First-principles data

Task: estimate the rev-vdW-DF2 result for RhCl₂* + H* → RhCl* + HCl* on Si-terminated RhSi(011) (MnP-type, b < a < c) (remark: this method missed its lab check; no saddle was found on the path).
Answer: barrier along the proposed path, relative to the separately adsorbed reactants 0.90 eV

Task: estimate the scalar-relativistic Hartree-Fock result for a neutral Kr atom interacting with a neutral Ta atom in vacuum (spin-polarized (unrestricted), lowest state found) (remark: unlike r2SCAN's).
Answer: 2M_S at R = 3 Å 5

Task: estimate the ωB97M-V//r²SCAN+rVV10 result for the reaction O-H* + ZnEt2 → O-ZnEt* + C2H6 (first ligand exchange) on hydroxylated wurtzite ZnO(0001), with 5.6 bridging OH per nm² (1.08 nm² cell) (remark: r2SCAN+rVV10 missed its lab check on barriers; a barrierless path may exist; a higher saddle may lie on the way; the polar slab has an unscreened field).
Answer: Ea from an intermediate 1.31 eV, transition-state energy relative to the separated reactants -0.66 eV and reverse activation energy from the adsorbed products 1.14 eV

Task: estimate the scalar-relativistic r²SCAN result for an isolated pair of neutral P and Mn atoms (lowest electronic state found, spin-unrestricted).
Answer: expectation value of S² at a separation of 0.5 Å 2.01, expectation value of S² at a separation of 0.6 Å 2.01, expectation value of S² at a separation of 0.7 Å 2.01, expectation value of S² at a separation of 0.8 Å 2.01, expectation value of S² at a separation of 0.9 Å 0.00 and expectation value of S² at a separation of 1 Å 0.00

Q: What does r²SCAN + SOC + Boltzmann transport with a constant mean free path give for tetragonal Bi₂AuLa (space group P4/nmm, #129) (after r2SCAN structural relaxation) (remark: the same calculation in r2SCAN missed its lab check; without dispersion, so weakly bound layers or chains may lie too far apart; may not be converged; so anisotropic that a polycrystal's value can lie far from the mean)?
A: The apparent charge-carrier density from the modulus of the mean Hall constant at 295 K is 0.393 ×10²² cm⁻³ and the Hall mobility μH at 295 K per nanometer of mean free path is 4.62 cm²/(V s).

Task: estimate the optB88-vdW//rev-vdW-DF2 result for the reaction Si2H6* → SiH3SiH2* + H* on Mo(110) precovered with 10.7 F per nm² (1.12 nm² cell) (remark: the same calculation in rev-vdW-DF2 missed its lab check on clean surfaces' barriers; the layer has a lower arrangement that the search missed; any barrier to entering the layer is left out).
Answer: apparent activation barrier, referenced to the gas-phase reactant -0.58 eV

Q: What does r²SCAN + dilute-defect thermodynamics give for orthorhombic HfSi₂ (space group Cmcm, #63) (0.2 at.% Hf-rich) (remark: this method missed its lab check on diffusion in compounds; a lower path may exist)?
A: The sum of effective vacancy formation and migration energies for Hf vacancy diffusion along b at 300 °C is 8.24 eV and the effective activation energy for diffusion via Hf interstitials along the b axis at 300 °C (formation + migration) is 9.44 eV.

Q: What does optB88-vdW//rev-vdW-DF2 give for the surface reaction SiH₂F_ads → SiH₂_ads + F_ads on CoSi(100), Co/Si termination (remark: the same calculation in rev-vdW-DF2 missed its lab check)?
A: The forward activation barrier from the adsorbed reactant is 0.51 eV.

Task: estimate the RPBE + Boltzmann transport result for LaOs2Si2 (space group I4/mmm) (remark: the same calculation in r2SCAN missed its lab check).
Answer: electrical resistivity due to phonon scattering at 295 K, current along a 26.9 μΩ cm, electron-phonon resistivity at 295 K along [001] 12.2 μΩ cm and direction-averaged phonon-limited resistivity at 295 K 19.2 μΩ cm

Q: What does r²SCAN+rVV10 give for the reaction Ru(dmbd)(CO)3 → C9H9O3Ru* + H* (dissociative adsorption; dmbd = 2,3-dimethylbutadiene) on (0001) face of ruthenium with 0.25 monolayer of atomic oxygen in a (2×2) superstructure on threefold hcp sites (surface supercell of 1.01 nm²) (remark: this method missed its lab check on barriers; a higher saddle may lie on the way)?
A: The barrier height referenced to the adsorbed state is 1.88 eV, the transition-state energy relative to the separated reactants is -1.85 eV and the activation energy of the reverse reaction is 0.28 eV.

Q: What does B2GP-PLYP-D3(BJ)//ωB97X-D3(BJ) give for the gas-phase dissociative ionization e⁻ + CaMe2 → CaMe⁺ + CH3 + 2 e⁻ (remark: not checked against measurements)?
A: The thermochemical threshold at 0 K is 7.52 eV.

Q: What does PBE0-D3(BJ)//ωB97X-D3(BJ) give for the reactant complex (RC) for the abstraction WO₂Cl₂(g) + CH₃(g) → WO₂Cl(g) + CH₃Cl(g) (S = 1/2) (remark: not checked against measurements; strong spin-orbit coupling is left out)?
A: The enthalpy relative to the separated reactants at 298 K is -6.3 kJ mol⁻¹.

Q: What does rev-vdW-DF2//r²SCAN+rVV10 give for the reaction O-H* + HfCl4 → O-HfCl3* + HCl at a full inhibitor layer of acetylacetone (enol) (bound by Hacac + OH* → C5H7O2* + H2O; 3.3 per nm²) on a-HfO₂ with a surface OH coverage of 6.7 per nm² (supercell area of 1.19 nm²) (remark: not checked against measurements; one patch of a glass that a learned potential made)?
A: The energy of the adsorbed products relative to the separated reactants is -0.21 eV and the net reaction energy with reactants and products at infinite separation is 0.25 eV.

Q: What does LDA give for wurtzite ZnO:Al with 8.33% cation-site substitution and 4.17% of cation sites vacant for charge compensation (fully relaxed Zn₄₂Al₄O₄₈ supercell, one special quasi-random structure) (remark: not checked against measurements)?
A: The a-axis length is 3.179 angstrom and the unit-cell parameter c is 5.112 angstrom.

Task: estimate the HSE result for a vacancy on the gallium sublattice complexed with gallium-site aluminum in monoclinic ZnGaInO₄ (space group P2/m, #10) (Ga and Zn ordered in rows, charge -2, spin 1/2, about Cs symmetry, nucleus: O with 1 Al at 1.83 Å and 2 Zn at 2.08 Å, with the most spin).
Answer: ¹⁷O isotropic hyperfine coupling constant -58.0 MHz, A_dip(¹⁷O) (A∥ = A_iso + 2A_dip) -119 MHz, CQ(¹⁷O) -11.8 MHz, asymmetry parameter of the electric-field-gradient (EFG) tensor 0.07, N↑ − N↓ in the atom's Voronoi cell 0.784 electrons and net s-electron spin within the atom's projector augmented-wave sphere 0.013 electrons

Task: estimate the scalar-relativistic PBE0 result for a neutral Ar atom interacting with a neutral Os atom in vacuum (lowest state found, referenced to the free atoms) (remark: not checked against measurements; lacks spin-orbit coupling, which matters here).
Answer: pair interaction energy at an interatomic distance of 1.6 Å 10.96 eV, pair interaction energy at an interatomic distance of 1.8 Å 4.907 eV, pair interaction energy at an interatomic distance of 2 Å 2.396 eV, pair interaction energy at an interatomic distance of 2.2 Å 1.286 eV, pair interaction energy at an interatomic distance of 2.4 Å 0.690 eV and pair interaction energy at an interatomic distance of 2.6 Å 0.399 eV

Q: What does ωB97M-V//ωB97X-D3(BJ) give for the dissociative attachment of a free electron to CoO(OH) (gas phase, products Co(OH)⁻ and O) (remark: not checked against measurements; unsure, as CCSD(T) disagrees)?
A: The thermochemical threshold at 0 K is 3.03 eV.

Q: What does r²SCAN + T-matrix and Boltzmann transport give for silicon-site iron in 4H-SiC (4H, Si(h) site, charge state -1, 5 unpaired electrons, free-carrier scattering neglected, defect concentration 1×10²⁰ cm⁻³, directionally averaged) (remark: this method missed its lab check on dopants that give free carriers; the defect's scattering is probably a little low; leaves out scattering by the defect's spin or reorientation)?
A: The phonon heat conductivity at a temperature of 200 K is 417 W/(m K), the phonon heat conductivity at a temperature of 400 K is 161 W/(m K) and the phonon heat conductivity at a temperature of 600 K is 106 W/(m K).

Task: estimate the r²SCAN-D4//ωB97X-D3(BJ) result for the gas-phase electron–GeCl₂(PH₃) collision process yielding the GeCl(PH₃)⁺ fragment ion, a neutral Cl atom and 2 free electrons (remark: not checked against measurements).
Answer: thermochemical threshold at 0 K 10.61 eV

Q: What does r²SCAN+rVV10 with HSE06 band edges give for indium-site cobalt in zinc-blende InSb (space group F4̄3m, #216) (using elemental reference phases for the atomic chemical potentials) (remark: an unsure finite-size correction; not checked against measurements)?
A: The ΔHf (EF = E_VBM + Eg/2) is 1.70 eV and the q minimizing the formation energy E_f(q) at EF = Eg/2 above the VBM is -1 e.

Task: estimate the transition-state theory on rev-vdW-DF2//r²SCAN+rVV10 (no better than guessing on published processes) result for the initial uptake of SiH4 with no inhibitor on bare Si(100), with buckled dimers (p(2×2)) versus amorphous Si3N4 with 4.3 NH2 and 4.3 NH per nm² (precursor at 10 Pa) (remark: this method missed its lab check on sticking probabilities; first steps on ideal surfaces, not a film's selectivity; one patch of a glass that a learned potential made; the slab has a lower form; this approach missed its lab check on selectivity; uptake on Si3N4 may be too low).
Answer: Δlog₁₀(uptake rate) at 400 °C (bare Si minus Si₃N₄) 9.9 and Δlog₁₀(uptake rate) at 500 °C (bare Si minus Si₃N₄) 8.4

Task: estimate the HSE06-D3(BJ) on r²SCAN+rVV10 geometries result for a stack of two oppositely oriented HfSe₂ monolayers in the AbC CbA arrangement (anion sites in capitals, lowest plane first, at a biaxial strain of -2%) (remark: not checked against measurements; sensitive to the layer spacing, which this method didn't relax).
Answer: energy difference relative to the AbC AcB stacking configuration 112.45 meV per unit cell

Q: What does ωB97M-V//r²SCAN+rVV10 give for an inhibitor layer of CF3C2H4SH (bound by CF3C2H4SH + OH* → C3H4SF3* + H2O) on a-SiO₂ with a surface OH coverage of 4.1 per nm² (supercell area of 1.45 nm²) (remark: r2SCAN+rVV10 missed its lab check on layers' densities and losses; one patch of a glass that a learned potential made; the full layer is unfavourable at 200 °C and 100 Pa; the slab has a lower form; this layer may not form)?
A: The coverage at saturation, defined by site exhaustion or by further molecules gaining over 0.6 eV less than the first is 3.4 molecules per nm².

Task: estimate the PBE0-D3(BJ)//ωB97X-D3(BJ) result for the exit-channel complex of the gas-phase HfF₄ + Si₂H₆ → Hf(SiH₃)F₃ + SiH₃F silylation (multiplicity = 1) (remark: not checked against measurements).
Answer: enthalpy relative to the separated reactants at 298 K 63.8 kJ mol⁻¹